Computed values

ωB97M-V/SMD//B3LYP-D4 with no outer waters predicts that aqueous [Fe(C3H2O4)(OH)(H2O)2]⁻ (trigonal bipyramidal, quintet, ligand bound by 2 carboxyl O; ligand, in any protonation state: malonate) has an intrinsic atomic orbital charge on Fe of 1.38 e, an intrinsic atomic orbital charge on the malonate ligand of -1.76 e, a mean intrinsic atomic orbital charge per water ligand of 0.07 e, an intrinsic atomic orbital charge on the hydroxide ligand of -0.77 e, an intrinsic atomic orbital charge on the most positive H of 0.432 e and a spin population on Fe of 3.75.